Simulation summary

r2SCAN run on Eu₆TaO₁₂ in R3̄ finished: total magnetic moment per atom = 1.84 μB per atom